Computed values

DFT (r2SCAN) gives an O vacancy defect adjacent to Si incorporated on the La sublattice in hexagonal La₂O₃ (charge +1, on the O site with 4 La at 2.37 to 2.45 Å) a QTAIM charge of a single O atom 2.1 Å away from the defect centre of -1.53 e, an average Bader charge of 2 O atoms 2.5 Å from the defect center of -1.55 e, a QTAIM charge of a single La atom 2.8 Å away from the defect centre of 2.06 e, an average Bader charge of 2 La atoms 3.1 Å from the defect center of 2.06 e, an average Bader charge of 4 O atoms 3.3 Å from the defect center of -1.39 e and a QTAIM charge of a single O atom 3.8 Å away from the defect centre of -1.44 e.

r²SCAN on r²SCAN+rVV10 geometries predicts that a surface O atom (bonded to H and 3 In; 0.7 Å below the adsorbate-free surface's top heavy atom) beside reacted HCl (split into Cl (on In) and H (on O)) on bixbyite In₂O₃(111) fluorinated to 3.4 bridge-bonded F atoms nm⁻² (coverage 0.56 per nm²) (remark: other products may be lower) has a ground-state q_Bader(O) of -1.31 e and a Bader atomic charge q(O) in the core-hole final state, hole charge counted of -0.85 e.